Relaxed structures from a DFT study of these cases:
- an O vacancy with added F near the interface of Hf0.5Zr0.5O2/SiO2 on Si(001)
- an O vacancy near the interface of Hf0.5Zr0.5O2/SiO2 on Si(001)

They can include metastable forms and reference structures, such as a clean host or a free molecule. Learned potentials proposed many of the starting structures, and made any amorphous part.

A periodic cell (FH4Hf17O130Si122Zr16, net moment 1 μB), relaxed in HSE06:
290
Lattice="10.8885 0 0 0 10.8885 0 1.0861 -0.355 38.0228" pbc="T T T"
O 2.854 2.723 0.169
O 8.32 8.113 0.227
Si 4.031 3.847 0.301
Si 9.463 9.265 0.276
Si 1.595 1.724 0.43
Si 2.009 7.053 0.386
Si 4.106 9.39 0.437
Si 7.204 6.97 0.51
Si 7.508 1.795 0.588
Si 9.176 3.569 0.629
Si 2.827 0.051 1.629
Si 0.244 8.145 1.55
Si 8.483 0.014 1.725
Si 5.671 2.779 1.667
Si 3.027 5.46 1.727
Si 8.307 5.382 1.81
Si 5.633 8.192 1.754
Si 0.101 2.757 1.863
Si 4.269 1.378 2.985
Si 9.786 6.792 2.999
Si 1.527 9.53 3.006
Si 1.558 4.157 3.075
Si 4.341 6.8 3.136
Si 7.033 9.57 3.055
Si 9.781 1.291 3.202
Si 6.923 4.102 3.167
Si 5.625 0.027 4.385
Si 2.925 2.739 4.379
Si 8.345 2.705 4.442
Si 0.21 5.489 4.442
Si 2.91 8.188 4.389
Si 8.406 8.161 4.368
Si 5.642 5.464 4.541
Si 0.254 10.833 4.5
Si 1.605 1.372 5.789
Si 6.973 1.364 5.782
Si 4.245 4.079 5.804
Si 9.728 4.092 5.774
Si 1.562 6.847 5.781
Si 7.061 6.833 5.803
Si 4.281 9.544 5.763
Si 9.73 9.493 5.796
Si 8.352 -0.008 7.104
Si 0.208 2.729 7.124
Si 5.629 2.729 7.141
Si 2.902 5.473 7.128
Si 5.665 8.192 7.124
Si 2.949 0.02 7.161
Si 8.39 5.446 7.168
Si 11.09 8.16 7.166
Si 4.309 1.38 8.53
Si 9.705 1.358 8.455
Si 1.554 4.116 8.483
Si 6.99 4.08 8.502
Si 4.295 6.814 8.468
Si 9.74 6.809 8.54
Si 1.565 9.534 8.499
Si 7.02 9.546 8.5
Si 11.039 -0.011 9.815
Si 8.339 2.689 9.842
Si 2.943 2.791 9.834
Si 5.632 5.456 9.847
Si 2.966 8.185 9.836
Si 5.689 0.019 9.871
Si 11.098 5.442 9.881
Si 8.359 8.18 9.875
Si 1.537 1.391 11.061
Si 9.675 4.073 11.171
Si 1.613 6.82 11.188
Si 6.966 6.824 11.211
Si 4.347 9.536 11.205
Si 7.026 1.339 11.294
Si 4.304 4.12 11.263
Si 9.701 9.544 11.257
Si 2.933 0.088 12.379
Si 11.047 2.669 12.436
Si 8.311 5.446 12.532
Si 11.133 8.18 12.522
Si 5.664 2.733 12.624
Si 2.965 5.53 12.617
Si 5.673 8.181 12.65
Si 8.339 -0.05 12.726
Si 1.488 4.087 13.715
Si 1.653 9.607 13.741
Si 9.743 6.801 13.781
Si 9.781 1.338 13.94
Si 4.222 1.359 13.874
Si 7 4.106 13.998
Si 4.26 6.929 14.077
Si 6.955 9.504 14.183
Si 2.588 2.554 15.059
Si 10.872 5.24 15.064
Si 0.552 0.192 15.165
Si 8.709 2.982 15.189
Si 3.273 8.803 15.221
Si 5.033 10.484 15.194
Si 5.872 5.738 15.308
O 1.559 1.404 15.59
O 9.799 4.125 15.656
O 7.181 6.656 15.688
H 0.764 5.87 16.148
Si 7.559 8.167 16.129
O 3.042 3.341 16.405
O 8.169 2.219 16.529
H 5.303 0.081 16.573
O 11.206 10.276 16.577
O 5.163 5.408 16.737
O 2.49 8.685 16.688
O 8.902 8.112 17.039
F 6.421 8.618 17.162
Si 1.293 9.394 17.545
O 6.481 3.548 17.948
Si 7.876 2.736 18.033
Si 2.59 3.407 17.956
O 10.057 5.95 18.042
O 1.076 4.019 18.085
Si 5.328 4.659 18.15
O 11.235 8.283 18.241
Si 9.809 7.532 18.261
O 9.237 3.508 18.5
O 2.658 1.93 18.58
O 3.832 4.229 18.628
Si 10.514 4.521 18.668
O 1.975 10.291 18.705
O 7.51 1.519 19.003
O 5.945 5.582 19.328
Si 2.069 0.789 19.54
O 9.05 7.764 19.698
O 11.454 1.282 19.925
O 6.678 10.118 20.031
O 10.731 4.74 20.245
Si 7.547 0.582 20.306
O 9.135 0.273 20.517
Si 6.383 5.224 20.848
O 2.943 0.628 20.882
Si 10.406 1.048 21.106
O 7.833 4.586 21.13
Si 9.216 8.019 21.291
Hf 6.01 8.824 21.335
O 5.288 4.193 21.489
O 6.37 6.695 21.544
O 7.077 1.261 21.684
O 3.267 5.793 21.732
O 10.378 8.986 21.666
O 10.046 2.431 21.942
Zr 9.732 4.491 21.864
O 4.166 8.265 21.957
O 9.35 6.615 22.141
O 7.863 8.59 22.084
O 2.86 3.183 22.213
O 1.572 7.728 22.211
Si 3.899 4.399 22.253
O 11.076 0.314 22.387
Si 3.035 7.218 22.44
O 5.454 10.275 22.631
Hf 3.138 1.079 22.797
O 11.292 4.814 23.205
Zr 0.717 9.261 23.187
O 2.614 10.005 23.323
Zr 7.587 6.658 23.392
Hf 6.592 0.881 23.576
O 4.886 1.939 23.615
O 1.607 1.854 23.784
O 3.853 4.618 23.909
O 6.473 5.036 23.888
Hf 10.451 1.578 23.999
O 8.862 4.894 23.996
O 8.423 1.999 24.059
O 3.353 7.229 24.11
O 5.886 7.627 24.126
Hf 1.857 3.858 24.241
Zr 4.456 9.226 24.186
O 11.482 7.857 24.736
O 10.646 -0.227 24.806
Zr 10.433 6.051 24.796
O 8.73 7.467 24.854
O 6.25 10.185 24.954
Zr 7.515 3.638 25.089
Hf 5.045 5.942 25.059
O 3.721 0.342 25.152
O 11.011 3.089 25.324
O 1.392 5.505 25.515
O 6.576 1.711 25.574
Zr 4.54 2.211 25.78
O 2.714 3.036 25.967
O 5.591 4.041 26.001
Hf 2.159 7.339 26.085
O 3.71 8.789 26.095
O 6.712 6.285 26.394
O 3.766 6.06 26.585
O 8.636 9.77 26.598
O 9.798 6.016 26.674
Zr 6.842 -0.235 26.824
O 1.475 0.796 26.94
Hf 8.312 7.595 26.859
Hf 10.545 10.46 26.856
O 7.993 3.763 26.987
O 1.28 9.139 26.951
Zr 3.035 10.487 26.99
O 9.949 1.485 27.134
Hf 0.938 2.733 27.228
O 4.718 0.916 27.416
O 6.535 8.821 27.639
Zr 6.506 4.939 27.966
O 1.906 6.892 28.126
O 9.97 7.931 28.121
O 7.281 1.159 28.244
O 10.397 3.935 28.278
O 2.252 3.779 28.407
Hf 8.884 2.521 28.471
O 4.918 3.683 28.535
Zr 3.363 5.487 28.577
O 8.032 6.185 28.62
Hf 9.965 5.876 28.834
O 5.212 6.419 28.927
O 10.622 10.344 28.944
O 2.778 9.716 28.971
Zr 11.716 8.526 29.068
Zr 5.612 1.901 29.276
O 0.919 1.878 29.451
O 7.302 3.474 29.492
Hf 5.784 8.347 29.473
O 5.414 10.476 29.714
O 3.745 1.513 29.976
O 11.076 6.943 30.208
Hf 2.362 2.97 30.293
O 9.258 1.88 30.355
O 2.907 5.102 30.461
O 7.387 8.221 30.471
Hf 3.624 10.374 30.606
Zr 10.889 0.496 30.671
O 9.554 4.666 30.837
O 4.434 8.491 30.99
O 0.895 9.368 30.981
O 5.851 2.514 31.341
Zr 7.924 3.256 31.497
O 1.975 0.86 31.69
O 1.063 3.694 31.743
Si 7.725 8.425 32.033
Si 10.589 4.507 32.055
O 3.509 3.383 32.158
O 7.088 4.953 32.183
Hf 11.171 7.869 32.236
O 9.184 7.867 32.292
O 9.89 0.128 32.384
O 2.411 7.221 32.35
O 7.481 9.972 32.405
Si 4.835 2.607 32.611
Zr 2.522 5.191 32.562
O 7.817 1.723 32.729
O 11.24 5.821 32.712
O 3.228 9.85 32.784
O 6.526 7.614 32.863
Si 8.418 0.264 33.025
O 4.27 1.126 32.989
Hf 4.074 7.966 33.047
Si 2.761 0.483 33.083
O 4.755 5.973 33.057
O 9.79 3.603 33.175
Si 6.4 5.965 33.2
O 5.433 3.322 33.948
O 11.197 8.72 34.028
O 1.936 0.789 34.401
O 2.45 5.239 34.516
O 8.261 0.08 34.645
O 7.207 5.855 34.61
Si 10.001 3.445 34.831
O 3.432 7.649 34.909
O 11.523 2.887 35.181
O 3.493 2.537 35.434
O 8.81 2.511 35.352
O 9.645 4.912 35.393
O 9.278 7.465 35.35
Si 1.966 1.951 35.54
Si 5.116 2.801 35.474
Si 2.464 6.492 35.539
Si 10.767 8.15 35.463
O 6.212 1.586 35.617
Si 8.501 6.065 35.579
Si 7.821 1.256 35.658
O 11.846 7.009 35.837
O 5.437 3.802 36.721
O 10.806 9.23 36.705
O 1.879 1.258 37.002
O 2.89 5.916 36.997
O 7.875 6.006 37.075
O 8.16 0.803 37.16
H 5.84 9.607 37.249
H 10.738 3.631 37.318
O 4.106 7.907 37.99

A periodic cell (FH4Hf17O130Si122Zr16, charge -1), relaxed in HSE06:
290
Lattice="10.8885 0 0 0 10.8885 0 1.0861 -0.355 38.0228" pbc="T T T"
O 2.869 2.693 0.183
O 8.331 8.086 0.232
Si 4.042 3.821 0.297
Si 9.475 9.238 0.262
Si 1.605 1.698 0.427
Si 2.017 7.026 0.365
Si 4.119 9.366 0.435
Si 7.212 6.945 0.501
Si 7.517 1.769 0.573
Si 9.187 3.543 0.625
Si 0.255 8.117 1.54
Si 2.838 0.024 1.628
Si 8.493 -0.012 1.712
Si 5.684 2.751 1.663
Si 3.033 5.435 1.715
Si 8.315 5.355 1.805
Si 5.645 8.164 1.752
Si 0.111 2.729 1.861
Si 4.283 1.348 2.984
Si 9.798 6.764 2.995
Si 1.539 9.496 3.001
Si 7.047 9.542 3.048
Si 1.571 4.128 3.068
Si 4.35 6.769 3.128
Si 9.791 1.259 3.195
Si 6.936 4.072 3.165
Si 5.641 -0.006 4.384
Si 2.937 2.709 4.375
Si 8.359 2.671 4.439
Si 0.223 5.457 4.437
Si 8.416 8.133 4.365
Si 2.922 8.155 4.385
Si 5.651 5.434 4.536
Si 0.265 10.801 4.493
Si 1.616 1.339 5.783
Si 6.992 1.328 5.781
Si 4.259 4.047 5.802
Si 9.744 4.056 5.771
Si 1.578 6.81 5.779
Si 7.069 6.803 5.8
Si 4.296 9.508 5.76
Si 9.744 9.462 5.794
Si 8.371 -0.041 7.111
Si 0.224 2.693 7.127
Si 5.646 2.694 7.133
Si 2.918 5.437 7.133
Si 5.673 8.156 7.133
Si 2.962 -0.016 7.152
Si 8.403 5.413 7.156
Si 0.214 8.122 7.159
Si 4.325 1.343 8.519
Si 9.726 1.324 8.469
Si 7.008 4.046 8.489
Si 1.571 4.077 8.489
Si 4.306 6.773 8.486
Si 9.754 6.768 8.532
Si 1.581 9.492 8.489
Si 7.038 9.508 8.503
Si 11.067 -0.06 9.817
Si 2.967 2.749 9.832
Si 8.355 2.669 9.841
Si 2.962 8.146 9.846
Si 5.703 -0.013 9.863
Si 5.658 5.408 9.853
Si 11.106 5.403 9.881
Si 8.376 8.132 9.874
Si 1.574 1.338 11.06
Si 9.688 4.044 11.188
Si 1.599 6.784 11.205
Si 6.997 6.769 11.222
Si 4.363 9.497 11.191
Si 7.035 1.324 11.278
Si 4.331 4.069 11.269
Si 9.719 9.494 11.253
Si 2.977 0.047 12.394
Si 11.07 2.612 12.412
Si 8.34 5.406 12.579
Si 2.982 5.486 12.596
Si 5.686 8.139 12.623
Si 11.123 8.131 12.565
Si 8.339 -0.082 12.674
Si 5.691 2.694 12.656
Si 1.539 4.005 13.678
Si 1.686 9.56 13.735
Si 4.289 1.276 13.92
Si 9.799 1.273 13.9
Si 9.741 6.772 13.91
Si 7.021 4.067 14.054
Si 4.27 6.882 14.054
Si 7.012 9.441 14.132
Si 2.627 2.489 15.044
Si 10.943 5.133 15.045
Si 0.57 0.14 15.142
Si 8.747 2.889 15.193
Si 3.301 8.747 15.219
Si 5.115 10.366 15.221
Si 5.863 5.73 15.332
Si 8.257 7.815 15.436
O 1.569 1.358 15.551
O 9.857 4.026 15.629
O 7.087 6.728 15.729
H 0.848 5.754 16.125
O 3.018 3.308 16.384
O 8.267 2.075 16.525
H 5.402 -0.089 16.616
O 11.224 10.231 16.551
O 5.129 5.409 16.743
O 2.517 8.664 16.678
O 8.942 8.094 16.9
Si 1.31 9.358 17.538
O 6.438 3.426 17.645
Si 2.56 3.362 17.94
O 10.048 5.918 17.939
Si 7.849 2.684 17.977
O 1.05 3.986 18.061
Si 5.335 4.534 18.085
Si 9.808 7.503 18.156
O 11.251 8.227 18.186
O 9.175 3.522 18.433
O 2.597 1.881 18.544
O 3.835 4.143 18.595
Si 10.475 4.502 18.622
O 1.954 10.257 18.709
O 7.432 1.595 19.061
F 5.307 7.911 19.129
O 6.077 5.255 19.307
Si 2.01 0.765 19.543
O 9.028 7.756 19.569
O 11.379 1.236 19.883
O 6.569 10.221 20.099
O 10.677 4.739 20.191
Si 7.472 0.633 20.363
O 9.06 0.296 20.519
Hf 5.893 8.514 20.822
O 2.851 0.653 20.897
Si 6.389 5.02 20.869
Si 10.354 1.039 21.095
O 7.832 4.409 21.198
Si 9.15 7.994 21.179
O 5.244 4.064 21.516
O 6.32 6.52 21.487
O 10.306 8.941 21.627
O 7.047 1.333 21.738
O 3.369 5.857 21.7
O 7.722 8.488 21.841
O 10.058 2.434 21.931
Zr 9.736 4.489 21.86
O 9.293 6.589 22.032
O 4.267 8.356 22.011
O 1.647 7.813 22.101
O 2.807 3.233 22.242
Si 3.88 4.421 22.273
O 10.998 0.287 22.374
Si 3.088 7.277 22.411
O 4.977 -0.16 22.736
Hf 3.21 1.054 22.81
Zr 0.684 9.256 23.136
O 11.294 4.842 23.191
Zr 7.552 6.706 23.321
O 2.526 10.037 23.399
Hf 6.451 0.98 23.587
O 1.586 1.841 23.798
O 4.849 2.194 23.759
O 3.804 4.701 23.913
O 6.464 5.077 23.868
Hf 10.441 1.584 23.981
O 8.855 4.927 23.968
O 8.411 2.074 24.078
O 3.347 7.274 24.074
O 5.893 7.647 24.127
Zr 4.484 9.297 24.115
Hf 1.848 3.841 24.219
O 11.47 7.851 24.673
O 10.608 -0.22 24.798
Zr 10.423 6.051 24.783
O 8.718 7.48 24.814
O 6.317 10.19 24.834
Hf 5.044 5.99 25.037
Zr 7.523 3.676 25.058
O 3.752 0.419 25.188
O 10.982 3.123 25.314
O 1.377 5.529 25.512
O 6.563 1.712 25.625
Zr 4.533 2.292 25.861
O 2.683 3.075 25.981
O 5.604 4.103 25.997
Hf 2.155 7.369 26.025
O 3.698 8.829 26.036
O 6.701 6.319 26.402
O 3.757 6.099 26.567
O 8.619 9.775 26.59
O 9.762 6.026 26.66
Zr 6.827 -0.2 26.753
Hf 8.294 7.611 26.818
Hf 10.532 10.473 26.826
O 1.457 0.813 26.934
O 1.259 9.146 26.917
Zr 3.032 10.505 26.945
O 7.982 3.771 26.98
O 9.938 1.497 27.122
Hf 0.913 2.752 27.196
O 4.73 0.884 27.452
O 6.487 8.86 27.609
Zr 6.484 4.937 27.938
O 1.891 6.91 28.096
O 9.956 7.938 28.103
O 7.288 1.126 28.244
O 10.375 3.943 28.274
Hf 8.86 2.524 28.447
O 2.221 3.802 28.403
O 4.906 3.621 28.462
Zr 3.328 5.512 28.534
O 8.011 6.184 28.617
Hf 9.939 5.888 28.804
O 5.187 6.413 28.913
O 2.778 9.705 28.938
O 10.615 10.349 28.933
Zr 11.707 8.533 29.032
Zr 5.606 1.856 29.261
Hf 5.763 8.355 29.436
O 0.914 1.884 29.46
O 7.276 3.46 29.485
O 5.399 10.479 29.754
O 3.727 1.506 29.979
O 11.063 6.952 30.191
O 9.245 1.883 30.344
Hf 2.365 2.978 30.27
O 2.924 5.111 30.446
O 7.364 8.231 30.446
Zr 10.88 0.502 30.646
Hf 3.587 10.363 30.587
O 9.537 4.659 30.845
O 4.412 8.476 30.971
O 0.915 9.37 30.958
O 5.842 2.503 31.343
Zr 7.912 3.247 31.469
O 1.966 0.852 31.699
O 1.065 3.707 31.724
Si 10.584 4.505 32.048
Si 7.714 8.433 32.003
O 3.504 3.385 32.153
O 7.09 4.946 32.181
Hf 11.164 7.87 32.195
O 2.402 7.223 32.34
O 9.176 7.883 32.264
O 9.887 0.118 32.371
O 7.469 9.977 32.392
Zr 2.515 5.194 32.527
Si 4.827 2.606 32.606
O 7.823 1.728 32.733
O 11.231 5.826 32.699
O 6.528 7.614 32.848
O 3.236 9.849 32.787
Si 8.416 0.262 33.007
O 4.261 1.138 33.02
O 4.758 5.972 33.045
Hf 4.075 7.963 33.014
Si 2.76 0.479 33.081
O 9.816 3.592 33.184
Si 6.401 5.966 33.184
O 5.428 3.323 33.948
O 11.196 8.705 34.011
O 1.937 0.775 34.408
O 2.452 5.228 34.495
O 8.265 0.07 34.632
O 7.208 5.857 34.602
Si 10.013 3.435 34.829
O 3.439 7.643 34.895
O 11.532 2.878 35.202
O 8.826 2.498 35.362
O 9.645 4.898 35.4
O 9.284 7.452 35.351
Si 10.776 8.132 35.441
Si 1.972 1.937 35.542
O 3.498 2.526 35.454
Si 5.121 2.791 35.465
Si 2.474 6.481 35.51
Si 7.83 1.245 35.644
O 6.221 1.58 35.614
Si 8.502 6.054 35.566
O 11.857 6.998 35.831
O 5.445 3.783 36.724
O 10.812 9.209 36.696
O 1.887 1.236 37.006
O 2.902 5.901 36.975
O 8.162 0.782 37.15
O 7.876 5.991 37.068
H 10.757 3.613 37.321
H 5.854 9.586 37.251
O 4.12 7.883 37.991
